Simulation summary

## cubic GaN doped with magnesium to a concentration of 10^16.2 cm⁻³ and annealed at 800 °C after growth at 1400 °C, anion share 1 and a hydrogen pressure of 10^0 bar
VASP (PBEsol with hybrid band edges) results
remark: hydrogen from H2 or its compound with the anion, whichever gives it the lower chemical potential
acceptor level: 0.127 eV

## CrIn2GeO8 in Amm2
PBE results
energy of formation: -1.58 eV/atom

## BaCsBr3 in Pnma
r²SCAN+rVV10 results
energy of formation: -2.29 eV/atom

## B1 YN
r²SCAN+rVV10 results
density: 5.87 g/cm³
energy above competing phases: -345 meV/atom
cohesive energy: 6.61 eV/atom
experiment: density = 5.887 g/cm³ (X-ray), cohesive energy = 1197 kJ/mol (heats of formation)

## GaNiLaGe2 in Imm2
r2SCAN results
theoretical band gap: 0.00 eV

## MoSe2:Ta (N_Ta = 10^20.6 cm⁻³, T_growth = 1100 °C, anion share = 0.8)
Our DFT code (r²SCAN) results
log10 of the holes per cm³: 20.60
acceptor level: 0.0895 eV
log10 of the solubility per cm³: 20.96
supersaturation: -0.243 eV

## GaPd2Pr in Pnma
r2SCAN results
volume: 19.4 Å³/atom

## Ni2ScEr2 in I4/mmm
r2SCAN results
remark: 4f moments left out
net moment: 0.00 μB/atom

## K2SnWO6 in Fm-3m
r2SCAN results
theoretical band gap: 3.39 eV

## Hf2N2Po in P-3m1, (0001) facet
r²SCAN+rVV10 results
surface energy: 0.69 J/m2

## GaAcRaO4 in I4mm
r2SCAN results
net moment: 0.00 μB/atom

## BaLi2I4 in P4/nbm
r²SCAN+rVV10 results
net moment: 0.00 μB/atom